First-principles data

- Zn$_2$Au$_{10}$Sr (P$\bar{1}$): HSE06 density of states within about 0.4 eV of the Fermi level 0.247 states/eV per atom
- cubic Laves phase Co$_2$Ti, substitutional gallium impurity at the cobalt site ($\mathrm{Ga_{Co}}$), dopant: Ga, 25%: PBEsol+SOC (remark: doubtful: the average over energy may be far from the value at the Fermi level itself, and can even change the other way) density of states within about 0.4 eV of the Fermi level 1.280 states/eV per atom
- A15 Cr$_3$Si, substitutional iron impurity at the silicon site ($\mathrm{Fe_{Si}}$), dopant: Fe, 25%: PBEsol density of states within about 0.4 eV of the Fermi level 0.853 states/eV per atom, spin polarisation near the Fermi level 1.23 %, net spin moment of the cell 1.896 μB, largest spin moment on one atom 1.395 μB
- Sc$_4$MgC$_2$S (P$\bar{6}$m2), neutral sulfur-on-carbon antisite defect ($\mathrm{S_{C}}$), 32-atom supercell: rev-vdW-DF2 density of states within about 0.4 eV of the Fermi level 0.523 states/eV per atom
- Ni$_3$Pt$_4$Fe (P4mm), neutral iron-on-platinum antisite defect ($\mathrm{Fe_{Pt}}$) (next to 4 Fe, 4 Ni and 4 Pt), 32-atom supercell: r2SCAN density of states within about 0.4 eV of the Fermi level 0.841 states/eV per atom, spin polarisation near the Fermi level -54.17 %, net spin moment of the cell 30.86 μB, largest spin moment on one atom 3.354 μB
- BaIrRhB2 (I-4m2): HSE06 density of states within about 0.4 eV of the Fermi level 0.174 states/eV per atom
- Co$_4$MnGe$_6$ (I$\bar{4}$2m), substitutional tin impurity at the germanium site ($\mathrm{Sn_{Ge}}$) (4-fold site), site fraction 1/18: optB86b-vdW density of states within about 0.4 eV of the Fermi level 0.438 states/eV per atom, spin polarisation near the Fermi level -19.62 %, net spin moment of the cell 14.01 μB, largest spin moment on one atom 3.898 μB
- In$_4$Cu$_3$Ni$_5$ (P3m1), substitutional lead impurity at the indium site ($\mathrm{Pb_{In}}$) (next to 3 Cu, 3 In and 8 Ni), site fraction 1/12: r2SCAN+SOC density of states within about 0.4 eV of the Fermi level 0.544 states/eV per atom